Computed values

Sn₃Ga₈Te₁₇ (space group P4, No. 75) was studied in r2SCAN+rVV10, where its density equals 5.80 g/cm³, its energy above competing phases equals 34 meV/atom and its cohesive energy equals 3.07 eV/atom.
Within r2SCAN, Pt₅Mn (space group Cmmm, No. 65) is found to have a density of 18.76 g/cm³, an energy above competing phases of -4 meV/atom and a states at Fermi level of 0.79 per eV per atom.
Within Boltzmann equation in r2SCAN+U, with Pt's mass set to 106.4, PtCuO₂ (space group Pmna, No. 53) (temperature: 300, mass of: Pt, mass: 106.4) (remark: without scattering by spins) is found to have a lattice thermal conductivity along b at 300 K by the Boltzmann equation in r2SCAN+U, with one element's mass changed of 44.34 W/(m K) and a lattice thermal conductivity along c at 300 K by the Boltzmann equation in r2SCAN+U, with one element's mass changed of 52.23 W/(m K).
Within r2SCAN+rVV10, CdKBSe₃ (001) (space group Cc, No. 9) is found to have a surface energy of 0.30 J/m².
Within HSE06, pyrite-type ruthenium diselenide is found to have a calculated least direct gap of 1.41 eV.
nordenskiöldine (CaSnB₂O₆) was studied in r2SCAN, where its bulk modulus equals 129 GPa.
V₃SiC (space group Cmcm, No. 63) was studied in r2SCAN, where its density equals 5.59 g/cm³, its energy above competing phases equals 26 meV/atom, its cohesive energy equals 5.89 eV/atom and its states at Fermi level equals 0.58 per eV per atom.
Within HSE06, SnTm₂S₅ (space group Imm2, No. 44) (remark: 4f levels left out) is found to have a calculated least direct gap of 2.57 eV.
Within r2SCAN+rVV10, BeMgSb₄ (space group F222, No. 22) is found to have a density of 5.38 g/cm³ and a cohesive energy of 2.81 eV/atom.
Within r2SCAN, BeAlAsTe (space group R3m) is found to have a volume of 22.8 Å³ per atom.
The (100) surface of YAu8Sc7S16 (space group Pm) was studied in r2SCAN, where its surface energy equals 0.39 J/m².
Within r2SCAN, Hf3Al3C5 (space group P63/mmc) is found to have a volume of 11.9 Å³ per atom.